Calculated properties

| crystal | functional | remark | shortest distance to an Al atom at the most stable adsorption site [Å] | z$_{ad}$ − z$_{top}$(clean) at the lowest-energy site [Å] | adatom local spin magnetic moment, magnitude, by Hirshfeld analysis at the energetically most favourable site [μB] |
|---|---|---|---|---|---|
| single Mo adatom on the Al(111) surface alloy with 25 at.% Pd in the outermost layer | r2SCAN+rVV10 | the adatom is partly embedded, or the surface buckles under it; functionals disagree on its spin; the added element's arrangement is assumed | 2.54 | 1.10 | 1.85 |